MACE-MPA-0 (machine-learned potential) run on MgZn2O3 (P3m1), neutral O vacancy (site 4 of 6), 36-atom cell, from the pure elements finished: formation energy = 4.24 eV
r2SCAN meta-GGA run on tetragonal Si (I41/amd), neutral point defect H(i), (001) biaxial strain ε = +1%, 32-atom cell, relative to the pure elements (remark: doubtful: it includes the strain energy of another functional's geometry) finished: formation energy = 1.56 eV
DFT (PBE) run on GeS2 (I-42d), neutral Ge vacancy, 24-atom cell, Ge-rich finished: formation energy = 3.19 eV
PBE+D3 run on alpha-Al2S3 (P61), neutral O interstitial, 30-atom cell, Al-rich (remark: doubtful: it includes the strain energy of another functional's geometry) finished: formation energy = -1.53 eV